Simulation summary

Q: What does BEEF-vdW on rescaled rev-vdW-DF2 geometries give for Sn in place of one Si atom in the top plane of the Si/Ti-terminated TiSi(210) surface (axes b < c < a) (remark: the same calculation in rev-vdW-DF2 missed its lab check on pure metals; run without spin, though it may be magnetic)?
A: The substitution energy referenced to solid α-Sn and solid Si is 0.27 eV and the segregation energy relative to the equivalent site 5.0 Å below the surface (negative if this site is favored) is -1.88 eV.

Task: estimate the RPBE on rescaled rev-vdW-DF2 geometries result for Ag in place of one Ta atom 0.9 Å below the N-terminated ε-TaN(10-11) surface (remark: the same calculation in rev-vdW-DF2 missed its lab check on pure metals; a host atom moved far off its site).
Answer: formation energy of substitutional Ag on the Ta site (referenced to the elemental solids) 2.40 eV and segregation energy relative to the equivalent site 3.3 Å below the surface (negative if this site is favored) -2.21 eV